DFT results

crystal & symmetry & functional & result \\
\hline
kesterite-type Cu₂ZnSiS₄ & - & r²SCANh & ε∞ 6.22; wavenumber of the lowest optical phonon at the Γ point 79 cm⁻¹; highest Γ-point phonon frequency including LO–TO splitting 532 cm⁻¹ \\
BiInO3 & Pna21 & G₀W₀@r²SCAN (with r²SCAN's spin-orbit coupling added) & calculated G0W0+SOC direct band gap 4.09 eV; calculated energy difference between the lowest direct and fundamental quasiparticle gaps (G₀W₀ including spin–orbit coupling) 0.07 eV \\
LiNb2O5 & P1 & r2SCAN & net magnetization 0.00 μB per atom \\
Ho₆PuO₁₂ & R3̄, No. 148 & r²SCAN with the gap of HSE06, with independent particles & k_film(248 nm) 0.35; real part of the film's complex refractive index at 248 nm 2.25 \\